Calculated properties

| compound | symmetry | system | method | energy relative to the unstrained structure [meV atom⁻¹] | applied uniaxial stress (σ > 0 for tension) [GPa] |
|---|---|---|---|---|---|
| tetragonal Fe₅Co₂MnNi₂ | P4/mmm | -3% [100] uniaxial strain, lateral dimensions fixed | MEAM (force field) | 7.273 | -6.892 |
| orthorhombic PtPd₃Ni₂Si₃ | Amm2 | +3% [100] uniaxial strain, lateral dimensions fixed | PET-OMat-S (machine-learned potential) | 6.961 | 5.599 |